Computed values

Within HSE06, Ta4CuGa (space group I422, tetragonal) is found to have an atomic volume of 16.4 Å^3/atom.
Within r2SCAN+D3(BJ)-ATM, ScAgF4 (space group P4/mmm, tetragonal) is found to have an atomic volume of 12.5 Å^3/atom.